First-principles data

K6Si2O7 (space group P21/c), neutral O vacancy (site 4 of 4), 30-atom cell; DFT-PBEsol; calculated largest energy gap near the Fermi level 2.212 eV; calculated energy gap between occupied and unoccupied states 2.212 eV